Calculated properties

crystal & symmetry & theory & result \\
\hline
NbNi$_6$Sb & Pmm2 & DFT-r2SCAN & absorptive part of the interband relative permittivity at 0.5 eV 59; absorptive part of the interband relative permittivity at 0.75 eV 51; absorptive part of the interband relative permittivity at 1 eV 38; absorptive part of the interband relative permittivity at 1.25 eV 33; absorptive part of the interband relative permittivity at 1.5 eV 32; absorptive part of the interband relative permittivity at 2 eV 30 \\
Cs$_2$HgCl & Cmcm & r²SCAN+rVV10 & absorptive part of the interband relative permittivity at 0.5 eV 2.5; absorptive part of the interband relative permittivity at 0.75 eV 2.6; absorptive part of the interband relative permittivity at 1 eV 3.9; absorptive part of the interband relative permittivity at 1.25 eV 3.0; absorptive part of the interband relative permittivity at 1.5 eV 3.6; absorptive part of the interband relative permittivity at 2 eV 2.5 \\
Ta2NbAu & Cmmm & DFT-r2SCAN & absorptive part of the interband relative permittivity at 0.5 eV 76; absorptive part of the interband relative permittivity at 0.75 eV 65; absorptive part of the interband relative permittivity at 1 eV 55; absorptive part of the interband relative permittivity at 1.25 eV 41; absorptive part of the interband relative permittivity at 1.5 eV 32; absorptive part of the interband relative permittivity at 2 eV 20 \\
ScPtP & P$\bar{6}$2m & DFT-r2SCAN & absorptive part of the interband relative permittivity at 0.5 eV 32; absorptive part of the interband relative permittivity at 0.75 eV 19; absorptive part of the interband relative permittivity at 1 eV 16; absorptive part of the interband relative permittivity at 1.25 eV 28; absorptive part of the interband relative permittivity at 1.5 eV 24; absorptive part of the interband relative permittivity at 2 eV 17 \\
Sc5SiTe5 & C2/m & r²SCAN+rVV10 & absorptive part of the interband relative permittivity at 0.5 eV 3.0; absorptive part of the interband relative permittivity at 0.75 eV 3.4; absorptive part of the interband relative permittivity at 1 eV 4.9; absorptive part of the interband relative permittivity at 1.25 eV 6.5; absorptive part of the interband relative permittivity at 1.5 eV 9.4; absorptive part of the interband relative permittivity at 2 eV 10 \\
LaIr & Cmcm & DFT-r2SCAN & absorptive part of the interband relative permittivity at 3 eV 18; absorptive part of the interband relative permittivity at 5 eV 8.1 \\
Pd9Cu2Sb & P4/mmm & DFT-r2SCAN & absorptive part of the interband relative permittivity at 0.5 eV 170; absorptive part of the interband relative permittivity at 0.75 eV 87; absorptive part of the interband relative permittivity at 1 eV 52; absorptive part of the interband relative permittivity at 1.25 eV 37; absorptive part of the interband relative permittivity at 1.5 eV 30; absorptive part of the interband relative permittivity at 2 eV 19 \\
Zr$_2$PdAu$_3$Al$_2$ & P3m1 & DFT-r2SCAN & absorptive part of the interband relative permittivity at 3 eV 18; absorptive part of the interband relative permittivity at 5 eV 12 \\
Pd$_4$S & P$\bar{4}$2$_1$c & DFT-r2SCAN & absorptive part of the interband relative permittivity at 0.5 eV 73; absorptive part of the interband relative permittivity at 0.75 eV 47; absorptive part of the interband relative permittivity at 1 eV 39; absorptive part of the interband relative permittivity at 1.25 eV 28; absorptive part of the interband relative permittivity at 1.5 eV 21; absorptive part of the interband relative permittivity at 2 eV 15 \\
SrCaNi4Ge2 & P-6m2 & DFT-r2SCAN & absorptive part of the interband relative permittivity at 3 eV 6.1; absorptive part of the interband relative permittivity at 5 eV 4.9 \\
Ga$_{14}$AlSn & P4/mmm & DFT-r2SCAN & absorptive part of the interband relative permittivity at 3 eV 4.6; absorptive part of the interband relative permittivity at 5 eV 0.90 \\
Ba$_3$Zn$_2$Sn$_2$ & C2/m & DFT-r2SCAN & absorptive part of the interband relative permittivity at 0.5 eV 19; absorptive part of the interband relative permittivity at 0.75 eV 15; absorptive part of the interband relative permittivity at 1 eV 16; absorptive part of the interband relative permittivity at 1.25 eV 16; absorptive part of the interband relative permittivity at 1.5 eV 15; absorptive part of the interband relative permittivity at 2 eV 14 \\